{"compound": "Ag-Cu-Al compound Ag2Cu3Al", "system": "(001)-oriented film, around 13 Å in thickness, indices relative to the ordered structure's axes, outermost Ag exchanged for Ni", "method": "DFT-PBEsol", "mean nearest-neighbor separation [angstrom]": 2.475, "out-of-plane distance between the outermost atoms [angstrom]": 10.49, "nearest-neighbour distance from a substitution site to the rest of the slab [angstrom]": 2.368}
{"compound": "monoclinic Nb-Pt-Pd compound NbPt2Pd6 (001)", "space_group": "C2/m, no. 12", "system": "film thickness 5.9 Å", "method": "r2SCAN+D3(BJ)", "D(E) averaged from about 0.2 eV below to about 0.2 eV above E_F [states/eV per atom]": 0.903}
{"compound": "PtPd3Te8", "space_group": "C2/m", "system": "neutral Pt-on-Pd antisite (site 2 of 2), 36-atom cell, from the pure elements", "method": "DFT-r2SCAN", "formation energy E_f [eV]": -0.3}
{"compound": "tetragonal Sc-Ir-Zn compound Sc3Ir2Zn", "space_group": "P4/mmm, no. 123", "method": "HSE12", "computed electronic band gap [eV]": 0.0}
{"compound": "monoclinic CuZnMgSrSi2", "space_group": "C2/m, no. 12", "method": "DFT-PBEsol", "average nearest-neighbor distance around Zn (CN = 3) [angstrom]": 2.453, "average nearest-neighbor distance around Cu (CN = 3) [angstrom]": 2.394}
{"compound": "rhombohedral rubidium gadolinium oxide (RbGdO2)", "space_group": "R-3m, no. 166", "system": "(11-20) facet, film thickness 5.3 Å", "method": "DFT-r2SCAN", "net spin moment [Bohr magnetons per atom]": 1.8}
{"compound": "tetragonal titanium tungsten silicide (Ti2WSi2)", "space_group": "P4/mbm, no. 127", "method": "HISS+SOC", "D(E) averaged from about 0.2 eV below to about 0.2 eV above E_F [states/eV per atom]": 0.181}
{"compound": "triclinic InCdRbI5Br", "space_group": "P1, no. 1", "method": "DFT-r2SCAN", "enthalpy of formation [eV atom⁻¹]": -1.1}